Computed values

When tetragonal CrMnPt₄Al₂ [P4mm] is calculated with PBEsol, the lattice parameter a is 3.981 Å, the cell parameter along the c axis is 7.168 Å, the D_calc is 13.76 g cm⁻³ and the average nearest-neighbor distance ⟨d_NN⟩ is 2.667 Å.
When NiAg4Cu3 [C2/m] is calculated with r2SCAN, the D(E) averaged from about 0.2 eV below to about 0.2 eV above E_F is 0.302 states/eV per atom.
When tetragonal CrRh₂ [I4/mmm] is calculated with AM05, the calculated band gap E_g is 0.0 eV.
We ran PET-OMAD-S (machine-learned potential) on tetragonal Ca₅PdAu₄ [P4/mmm] and found that its enthalpy of formation is -0.7 eV per atom.